Simulation summary

Calculations on the etch step (*N)3SiF + H2O(g) → (*N)2SiF(OH) + *NH (H2O breaking the Si-N back bond) on β-phase Si3N4 (10-10) surface functionalized with NH2 at 4.5 groups/nm² and NH at 4.5 groups/nm² (simulation box with 1.32 nm² in-plane area) with r²SCAN+rVV10 yield a highest occupied orbital energy of the initial slab on the absolute vacuum scale of -5.01 eV and a position of the slab's lowest empty level prior to reaction, with the vacuum level set to zero of -0.74 eV.
Calculations on the reaction O-H* + O-Ga(OH)2* → (O)2Ga(OH)* + H2O (condensation; following O-H* + GaMe3 → O-GaMe2* + CH4 and then O-GaMe2* + H2O → O-GaMe(OH)* + CH4 and then O-GaMe(OH)* + H2O → O-Ga(OH)2* + CH4; the grafted Ga is bonded to one O and one OH of the surface) on a-SiO2 slab with a surface OH concentration of 4.1 per nm² (simulation box cross-sectional area: 1.45 nm2) with r²SCAN+rVV10 (remark: one patch of a glass that a learned potential made) yield a top of the slab's occupied states referenced to vacuum before the step of -7.64 eV, a slab ε_LUMO referenced to the vacuum level (before reaction) of -1.74 eV and an outward dipole change Δμ per cell (TS − initial surface) of 0.00 e Å.